{"compound": "bixbyite-structure Y2O3(111) after fluorination, 9.3 F·nm⁻²", "system": "etch step *YF2 + HF(g) → *YF2-F + H (on 1 O) (HF splitting its H-F bond), site Y initially bonded to O at 2.20, 2.22, 2.28, 2.33 Å and F at 2.29, 2.38 Å, 1.94 nm² cell", "method": "r²SCAN+rVV10", "remark": "the surface has many forms, and lower ones may exist", "length of the new Y-F bond in the product [Å]": 2.09}